DFT results

With r2SCAN meta-GGA, we obtain for a dilute solid solution of ruthenium in tetragonal Si4Zr5 (#92) (remark: it replaces Zr; with a chemical potential of -0.72 eV for the replaced atom) a heat of solution from its element of -0.01 eV.

With HSE06 hybrid DFT, we obtain for Ge_{i} migration in TeZn (q=0) (remark: The lowest form's or the saddle's largest moves, in the smaller cell and then in HSE06, add up to over 0.8 Å, so HSE06's value is less sure) a migration barrier (in all three dimensions) of 0.46 eV.